Compound, System, Functional, net magnetization [μB/atom], experiment
rhombohedral FeLaO3, -1% axial strain in the [0001] direction, LDA, 0.78, "unstrained FeLaO3 (orthorhombic perovskite, Pnma): saturation moment per atom 0.0088 μB (single crystal, in a saturating field, weak ferromagnetic moment of canted antiferromagnet, bulk)"